{"compound": "Sc5CN4", "space_group": "I4/m", "method": "DFT-r2SCAN", "mean ε2 over 800–2500 nm (interband only, no Drude term)": 7.2}
{"compound": "IrRh₃Ca₂Ge₄", "space_group": "P4̄m2", "method": "DFT-r2SCAN", "mean ε2 over 800–2500 nm (interband only, no Drude term)": 21}
{"compound": "Ru₄BaSi₄", "space_group": "P4₂/n", "method": "DFT-r2SCAN", "mean ε2 over 800–2500 nm (interband only, no Drude term)": 15}
{"compound": "Zn₂Au₂YLa₂Si₄", "space_group": "Immm", "method": "DFT-r2SCAN", "mean ε2 over 800–2500 nm (interband only, no Drude term)": 23}